Calculated properties

magnesium monoxide in No. 166, 300 K by r2SCAN meta-GGA => single-grain lattice thermal conductivity κl (a axis, 100 nm grain) 20 W/m·K, lattice thermal conductivity along the b axis within a single 100 nm grain 20 W/m·K, c-axis lattice thermal conductivity of a single 100 nm grain 9.4 W/m·K
KNdPdO3 (potassium neodymium palladium oxide) in No. 12, 300 K by r2SCAN meta-GGA => single-grain lattice thermal conductivity κl (a axis, 100 nm grain) 3.5 W/m·K, lattice thermal conductivity along the b axis within a single 100 nm grain 4.0 W/m·K, c-axis lattice thermal conductivity of a single 100 nm grain 1.2 W/m·K
La2CrSbO7 in No. 74, 300 K by r²SCAN+U => single-grain lattice thermal conductivity κl (a axis, 100 nm grain) 2.9 W/m·K, lattice thermal conductivity along the b axis within a single 100 nm grain 3.3 W/m·K, c-axis lattice thermal conductivity of a single 100 nm grain 2.8 W/m·K
lithium gadolinium tetraphosphate in No. 15, 300 K by r2SCAN meta-GGA => single-grain lattice thermal conductivity κl (a axis, 100 nm grain) 2.2 W/m·K, lattice thermal conductivity along the b axis within a single 100 nm grain 2.3 W/m·K, c-axis lattice thermal conductivity of a single 100 nm grain 1.9 W/m·K
BaZn(SeO4)2 in No. 148, 300 K by r2SCAN meta-GGA => single-grain lattice thermal conductivity κl (a axis, 100 nm grain) 1.9 W/m·K, lattice thermal conductivity along the b axis within a single 100 nm grain 1.9 W/m·K, c-axis lattice thermal conductivity of a single 100 nm grain 1.3 W/m·K
BaSi6ON8 in No. 44, 600 K by r2SCAN meta-GGA => single-grain lattice thermal conductivity κl (a axis, 100 nm grain) 5.7 W/m·K, lattice thermal conductivity along the b axis within a single 100 nm grain 5.2 W/m·K, c-axis lattice thermal conductivity of a single 100 nm grain 7.6 W/m·K
AgIn2AsS2 in No. 119, 300 K by r²SCAN+rVV10 => single-grain lattice thermal conductivity κl (a axis, 100 nm grain) 1.5 W/m·K, lattice thermal conductivity along the b axis within a single 100 nm grain 1.5 W/m·K, c-axis lattice thermal conductivity of a single 100 nm grain 0.46 W/m·K
PdP2O7 in No. 14, 300 K by r2SCAN meta-GGA => single-grain lattice thermal conductivity κl (a axis, 100 nm grain) 3.5 W/m·K, lattice thermal conductivity along the b axis within a single 100 nm grain 3.5 W/m·K, c-axis lattice thermal conductivity of a single 100 nm grain 4.8 W/m·K
VSe3 in P21/m, at 300 K by r²SCAN+rVV10 => single-grain lattice thermal conductivity κl (a axis, 100 nm grain) 0.50 W/m·K, lattice thermal conductivity along the b axis within a single 100 nm grain 6.0 W/m·K, c-axis lattice thermal conductivity of a single 100 nm grain 0.57 W/m·K
silicon monotelluride in No. 36, 300 K by r²SCAN+rVV10 => single-grain lattice thermal conductivity κl (a axis, 100 nm grain) 7.9 W/m·K, lattice thermal conductivity along the b axis within a single 100 nm grain 0.73 W/m·K, c-axis lattice thermal conductivity of a single 100 nm grain 11 W/m·K
BiCuO3 (bismuth copper oxide) in No. 62, 600 K by r2SCAN meta-GGA => single-grain lattice thermal conductivity κl (a axis, 100 nm grain) 1.6 W/m·K, lattice thermal conductivity along the b axis within a single 100 nm grain 2.9 W/m·K, c-axis lattice thermal conductivity of a single 100 nm grain 1.4 W/m·K
Sm2OSeF2 in P63/m, at 300 K by r2SCAN meta-GGA => single-grain lattice thermal conductivity κl (a axis, 100 nm grain) 1.4 W/m·K, lattice thermal conductivity along the b axis within a single 100 nm grain 1.4 W/m·K, c-axis lattice thermal conductivity of a single 100 nm grain 5.0 W/m·K
Ba5Bi3F (barium bismuth fluoride) in No. 140, 300 K by r²SCAN+rVV10 => single-grain lattice thermal conductivity κl (a axis, 100 nm grain) 0.42 W/m·K, lattice thermal conductivity along the b axis within a single 100 nm grain 0.42 W/m·K, c-axis lattice thermal conductivity of a single 100 nm grain 0.40 W/m·K
FeAlO(PO4) in No. 14, 300 K by r²SCAN+U => single-grain lattice thermal conductivity κl (a axis, 100 nm grain) 3.5 W/m·K, lattice thermal conductivity along the b axis within a single 100 nm grain 4.0 W/m·K, c-axis lattice thermal conductivity of a single 100 nm grain 4.0 W/m·K
GaAlTe2 in P-6m2, at 300 K by r²SCAN+rVV10 => single-grain lattice thermal conductivity κl (a axis, 100 nm grain) 9.2 W/m·K, lattice thermal conductivity along the b axis within a single 100 nm grain 9.2 W/m·K, c-axis lattice thermal conductivity of a single 100 nm grain 0.39 W/m·K
BaSr2Bi2 in P-3m1, at 600 K by r²SCAN+rVV10 => single-grain lattice thermal conductivity κl (a axis, 100 nm grain) 0.57 W/m·K, lattice thermal conductivity along the b axis within a single 100 nm grain 0.57 W/m·K, c-axis lattice thermal conductivity of a single 100 nm grain 0.69 W/m·K